When the (10-10) surface plane of molybdenum mononitride (MoN) (space group #194) (7.4 Å thick film) is calculated with PBE, the DOS near E_F (about ±0.2 eV) is 0.620 states/eV per atom.

We ran PBEsol on GeSiC(11-20) surface (space group #156) (4.9 Å thick film) and found that its DOS near E_F (about ±0.2 eV) is 0.455 states/eV per atom.

We ran PBEsol on CoPdGe2(100) surface (space group #31) (10.2 Å thick film) and found that its DOS near E_F (about ±0.2 eV) is 0.494 states/eV per atom.

When the (100) surface of TiMo (space group Cmmm) (11.1 Å film) is calculated with PBE, the DOS near E_F (about ±0.2 eV) is 1.362 states/eV per atom.

When rocksalt indium arsenide is calculated with WC, the DOS near E_F (about ±0.2 eV) is 0.612 states/eV per atom and the mean Fermi speed is 7.929 10⁵ m/s.

When the (100) surface of Pt2GeSi (space group Pmn21) (5.4 Å film) is calculated with PBEsol (remark: doubtful), the DOS near E_F (about ±0.2 eV) is 0.450 states/eV per atom.

When tetragonal IrV(110) surface (11.5 Å thick film) is calculated with PBEsol, the DOS near E_F (about ±0.2 eV) is 1.087 states/eV per atom.

We ran PBEsol on the (100) surface of ZrCoH3 (space group Cmcm) (5.3 Å film) and found that its DOS near E_F (about ±0.2 eV) is 0.428 states/eV per atom, its spin polarization around the Fermi energy is -2.77 % and its maximum site-projected spin moment is 0.796 Bohr magnetons.

When WMoGeSi3(110) surface (space group #99) (4.6 Å thick film) is calculated with PBE, the DOS near E_F (about ±0.2 eV) is 0.721 states/eV per atom.

We ran PBE on ZrNbCN(110) surface (space group #123) (6.9 Å thick film) and found that its DOS near E_F (about ±0.2 eV) is 0.423 states/eV per atom.

We ran r2SCAN on the (10-10) surface of Mg2Pb (space group P-3m1) (14.7 Å film) and found that its DOS near E_F (about ±0.2 eV) is 0.448 states/eV per atom.

When δ-Pd2Al3 (space group P-3m1) is calculated with PBEsol, the DOS near E_F (about ±0.2 eV) is 0.242 states/eV per atom.

When a two-dimensional (2D) nanosheet of MoReS4 (space group #59) (number of layers: 2) is calculated with r2SCAN, the DOS near E_F (about ±0.2 eV) is 0.431 states/eV per atom.

We ran PBEsol on MoAl5(10-10) surface (space group #182) (8.5 Å thick film) and found that its DOS near E_F (about ±0.2 eV) is 0.510 states/eV per atom.

We ran r2SCAN on β-cobalt(001) surface (19.1 Å thick film) and found that its DOS near E_F (about ±0.2 eV) is 0.671 states/eV per atom, its spin polarization around the Fermi energy is -63.27 % and its maximum site-projected spin moment is 2.004 Bohr magnetons.

When ZnPb(110) surface (space group #221) (10.4 Å thick film) is calculated with PBE, the DOS near E_F (about ±0.2 eV) is 0.447 states/eV per atom.

When bcc gold(111) surface (3.7 Å thick film) is calculated with PBEsol, the DOS near E_F (about ±0.2 eV) is 0.406 states/eV per atom.

We ran r²SCAN+rVV10 on ThRu2Ge2 (space group #139) and found that its DOS near E_F (about ±0.2 eV) is 0.439 states/eV per atom.

When the (001) surface plane of modderite (cobalt arsenide) (5.9 Å thick film) is calculated with PBE, the DOS near E_F (about ±0.2 eV) is 0.589 states/eV per atom and the maximum site-projected spin moment is 0.000 Bohr magnetons.

We ran PBEsol on hcp copper(0001) surface (6.2 Å thick film) (remark: doubtful) and found that its DOS near E_F (about ±0.2 eV) is 0.354 states/eV per atom.

We ran revPBE+D3(BJ) on the (0001) surface of hexagonal diamond Sn (space group P63/mmc) (18.9 Å film, hydrogen-capped) (remark: doubtful) and found that its DOS near E_F (about ±0.2 eV) is 0.023 states/eV per atom.

When WMo2 (space group #69) is calculated with PBEsol, the DOS near E_F (about ±0.2 eV) is 0.567 states/eV per atom and the mean Fermi speed is 7.409 10⁵ m/s.

We ran PBE on SrCu4As2 (space group #166) and found that its DOS near E_F (about ±0.2 eV) is 0.224 states/eV per atom.

When Sn2SiGe3 (space group P3m1) is calculated with PBEsol, the DOS near E_F (about ±0.2 eV) is 0.040 states/eV per atom, the Voigt–Reuss–Hill shear modulus is 36.65 GPa, the polycrystalline Young's modulus (Hill) is 91.36 GPa, the stiffness matrix element C11 is 113.9 GPa, the stiffness matrix element C12 is 36.64 GPa and the stiffness matrix element C13 is 28.85 GPa.